Computed values

At the PBEsol level, AlO6Sc3 in Cm, #8 shows a Sc-site bond distance averaged over the first neighbor shell of 2.074 angstrom.
At the PBE level, MnOs4C2P in I4/mcm shows an enthalpy of formation of 0.4 eV per atom.
According to HSE03, an atomically thin sheet of BiSbSeTe2 (remark: doubtful) has an E_vac − E_CBM of 4.3 eV.
According to SevenNet-l3i5 (machine-learned potential), Ba3HfO9Ti2 in Pmm2, #25 has a lowest optical phonon frequency at Γ (imaginary shown as negative) of -235.4 cm⁻¹.
At the r2SCAN level, IrCo3Si4 in Pm shows a total magnetic moment per atom of 0.2 μB per atom.
According to AM05, C4NbTi3 in Pmmm, #47 (-1.2% biaxial strain in the (001) plane) has a computed band gap of 0.0 eV.
According to SevenNet-l3i5 (machine-learned potential), zinc aluminate spinel in Fd-3m, #227 has an enthalpy of formation of -2.6 eV per atom. In the lab, it shows a formation enthalpy of -2071.1 kJ/mol (cubic, 298 K).
According to PBE, N2OTi2 in Cmc2_1, #36 has a cell volume per atom of 17 Å³/atom.
At the PET-OMAD-S (machine-learned potential) level, Al2CdSb4Sn in Cm, #8 shows an enthalpy of formation of 0.0 eV per atom.
At the WC level, Tl3NbSe4 in I-43m (remark: doubtful) shows an average electron effective mass of 1.25 mₑ.
According to MACE-MPA-0 (machine-learned potential), 2H-AlAuO2 in P6_3/mmc, #194 has a cell volume per atom of 12 Å³/atom.
At the LDA level, Fe2O6SnSr in P4/mmm, #123 (at 8 GPa) shows an a-axis lattice constant of 3.682 angstrom, a c-axis lattice parameter of 7.340 angstrom, a theoretical density of 6.909 g/cm^3, an average nearest-neighbor distance of 1.983 angstrom and an avg. NN distance at the Fe site (6 neighbors) of 1.841 angstrom.
According to MACE-MPA-0 (machine-learned potential), IrWO4 in Cmmm (at 5 GPa) (remark: doubtful: it relaxed to a cell whose proportions differ from the given one's by over 8%) has a cell volume per atom of 11 Å³/atom.
According to PBE, O3-sodium chromium oxide (-1% uniaxial strain along [1-100]) (remark: not the ground state) has a total magnetic moment per atom of 0.8 μB per atom.
At the HSE06 level, scheelite-type silver pertechnetate (+3% uniaxial strain along [001]) shows a computed smallest valence-to-conduction band gap at the same k-point of 2.936 eV.
According to MS2, Be2ClGaN2 in P-6m2, #187 (remark: doubtful) has a directionally averaged hole effective mass (harmonic mean) of 0.763 mₑ.
According to PET-MAD-S 1.6 (machine-learned potential), FHg2P in R3m, #160 has a cell volume per atom of 23 Å³/atom.
According to r2SCAN, rutile NbO2 in P42/mnm has a D(E) averaged from about 0.2 eV below to about 0.2 eV above EF of 0.465 states/eV per atom.
According to PBE, hexagonal yttrium monoaluminate in P6_3/mmc, #194 (+4.5% biaxial strain in the (11-20) plane, other dimensions held) has an average nearest-neighbor distance of 2.000 angstrom, a minimum distance from O to its nearest neighbors of 1.891 angstrom and a longest O–X distance (X = first-shell neighbor) of 2.141 angstrom.
According to PBEsol, CNbSY in R3m, #160 (at 1.5 GPa) has a cell volume per atom of 15 Å³/atom.
According to MACE-MPA-0 (machine-learned potential), D022 hafnium trialuminide in I4/mmm, #139 has an elastic stiffness c44 of 94.26 GPa, a VRH Poisson's ratio of 0.193, a longitudinal sound velocity vl (polycrystalline) of 6.134 km/s, a vt (polycrystal) of 3.783 km/s and an elastic Debye temperature θD of 484.4 K.
At the PET-OMAD-S (machine-learned potential) level, Hf3Zr2N5 in Immm (-4.5% uniaxial strain along [010]) shows an E_strained − E_unstrained of 46.55 meV/atom and a uniaxial stress σ (positive in tension) of -31.01 GPa.
According to PBE, zincite (zinc(II) oxide) (remark: doubtful) has a static k value of 11. As measured, ZnO (P63mc) has a static permittivity of 8.5 (wurtzite, averaged).
According to PBE, TaMoO4 in P-6m2 has a D(E) averaged from about 0.2 eV below to about 0.2 eV above EF of 0.491 states/eV per atom.